| compound | space group | method | volume [Å³ per atom] |
|---|---|---|---|
| CaFeRuAs2 | I-4m2 | r2SCAN meta-GGA | 18.5 |
| C14H16CdN2O6S | C2/c | r2SCAN+rVV10 | 8.9 |
| Sr3Au2As4 | C2/m | r2SCAN+rVV10 | 25.0 |
| Cs3Pa4O12 | Im-3m | r2SCAN meta-GGA | 17.8 |